Computed values

Within diffusion Monte Carlo on cohesion (with LDA's fixed nodes, against r2SCAN), monoclinic SiTeS in C2/m, no. 12 is found to have a DMC correction to the cohesive energy of 0.06 eV/atom.